DFT results

r2SCAN+rVV10 predicts that P6/mmm YSi2(10-10) on Fm-3m CaS(100) has a shortest distance across of 2.83 Å and an interface dipole of 1.55 eV.
r2SCAN+rVV10 predicts that Ru5Si3 (010) on tin(IV) fluoride (001), coincidence cell 2 has a shortest distance across of 1.69 Å and an interface dipole of -2.50 eV.
r2SCAN+rVV10 predicts that Fm-3m Pt(100) on Fm-3m CaSe(100) has a shortest distance across of 2.47 Å and an interface dipole of 2.18 eV.
r2SCAN+rVV10 predicts that iridium oxide (100) on aluminum antimonide (110) has a shortest distance across of 1.80 Å and an interface dipole of 1.32 eV.
r2SCAN+rVV10 predicts that R-3m PdCoO2(0001) on Fm-3m K2Te(110), fit 3 has a shortest distance across of 2.07 Å and an interface dipole of 4.10 eV.
r2SCAN+rVV10 predicts that aluminum (111) on gallium antimonide (110) has a shortest distance across of 2.57 Å and an interface dipole of -0.228 eV.
r2SCAN+rVV10 predicts that Fm-3m Pt(111) on P-3m1 MgI2(0001) has a shortest distance across of 3.06 Å and an interface dipole of 1.37 eV.
r2SCAN+rVV10 predicts that lanthanum bismuthide (100) on cadmium bromide (0001) [4H polytype] has a shortest distance across of 3.48 Å and an interface dipole of -0.0992 eV.
r2SCAN+rVV10 gives scandium monosulfide (100) on gallium antimonide (100), coincidence cell 2 a shortest distance across of 2.72 Å and an interface dipole of -1.58 eV.
r2SCAN+rVV10 gives neodymium antimonide (100) on magnesium oxide (100) a shortest distance across of 2.48 Å and an interface dipole of 0.906 eV.
r2SCAN+rVV10 predicts that tin monoxide (001) on bismuth orthosilicate (100) has a shortest distance across of 2.03 Å.
r2SCAN+rVV10 gives ThIr5 (0001) on MgPSe3 (0001) a shortest distance across of 2.19 Å and an interface dipole of -0.696 eV.
r2SCAN+rVV10 predicts that Nb5Se4 (100) on magnesium sulfide (100) has a shortest distance across of 3.09 Å and an interface dipole of -0.202 eV.
r2SCAN+rVV10 gives titanium (10-10) on strontium stannate (010) a shortest distance across of 1.88 Å and an interface dipole of 0.663 eV.
r2SCAN+rVV10 predicts that CoGa3 (001) on aluminum antimonide (100) has a shortest distance across of 2.30 Å and an interface dipole of -0.711 eV.
r2SCAN+rVV10 predicts that copper monotelluride (001) on monoclinic hafnium oxide (111) has a shortest distance across of 3.21 Å and an interface dipole of -0.546 eV.
r2SCAN+rVV10 gives Pnma NiGe(001) on P63mc AlN(11-20) a shortest distance across of 1.94 Å and an interface dipole of 0.601 eV.
r2SCAN+rVV10 predicts that Pnma PdSi(101) on Fm-3m CaO(100) has a shortest distance across of 1.75 Å and an interface dipole of 2.36 eV.
r2SCAN+rVV10 predicts that Sc5Si3 (0001) on trigonal lanthanum oxide (01-11), coincidence cell 2 has a shortest distance across of 1.99 Å and an interface dipole of 2.09 eV.
r2SCAN+rVV10 predicts that Fd-3m Ti2C(100) on F-43m ScNiSb(100) has a shortest distance across of 2.38 Å and an interface dipole of 0.202 eV.
r2SCAN+rVV10 gives pentatitanium trisilicide (10-10) on ferroelectric orthorhombic zirconia (110) a shortest distance across of 2.04 Å and an interface dipole of 1.50 eV.
r2SCAN+rVV10 gives platinum (111) on magnesium telluride (11-20) a shortest distance across of 2.54 Å and an interface dipole of 1.37 eV.
r2SCAN+rVV10 gives Fm-3m Pt(110) on P-62m NaO(10-10) a shortest distance across of 1.93 Å and an interface dipole of 2.37 eV.
r2SCAN+rVV10 predicts that Ti2AlN (0001) on AlGa3N4 (010) [wurtzite (11-20)] has a shortest distance across of 2.01 Å and an interface dipole of 0.921 eV.
r2SCAN+rVV10 gives YMg (100) on tin selenide (010) [Cmcm] a shortest distance across of 2.76 Å and an interface dipole of -0.831 eV.
r2SCAN+rVV10 predicts that Cu3Sn (021) on lithium arsenide (0001) has a shortest distance across of 2.30 Å and an interface dipole of 1.90 eV.
r2SCAN+rVV10 gives I-43d Y2C3(100) on Fm-3m SrO(100) a shortest distance across of 2.20 Å and an interface dipole of 2.10 eV.
r2SCAN+rVV10 predicts that Fm-3m Cu(111) on Fm-3m SrS(100) has a shortest distance across of 2.40 Å and an interface dipole of 2.38 eV.
r2SCAN+rVV10 gives I4/mmm In(001) on F-43m BeS(100), fit 2 a shortest distance across of 2.52 Å and an interface dipole of -0.803 eV.
r2SCAN+rVV10 gives Im-3m Fe(100) on Fm-3m MgS(100) a shortest distance across of 2.45 Å and an interface dipole of 0.873 eV.
r2SCAN+rVV10 predicts that TiIr3 (110) on aluminum nitride (11-20) has a shortest distance across of 2.04 Å and an interface dipole of 0.540 eV.
r2SCAN+rVV10 predicts that P-3m1 Ta2C(10-10) on Pnma TlAgTe(100) has a shortest distance across of 2.31 Å and an interface dipole of -0.0900 eV.